compound & space group & case & method & remark & result \\
\hline
Cr8Ir & I4/mmm, tetragonal & - & r²SCAN & - & EFG tensor eigenvalue V_zz for Ir 7.44 ×10²¹ V/m²; asymmetry parameter of the electric field gradient at Ir 0.00; Ir quadrupolar coupling constant C_Q (absolute value) 147 MHz; highest nuclear quadrupole resonance frequency of iridium 73.4 MHz \\
chalcopyrite ZnSnSb2 & - & Zn on the Sn site (ZnSn) & HSE06 & further charges may be stable & acceptor ionization energy (0/−) 0.02 eV; E_c − ε(0/−) 0.56 eV; ε(−/2−) − E_v 0.07 eV; E_c − ε(−/2−) 0.51 eV \\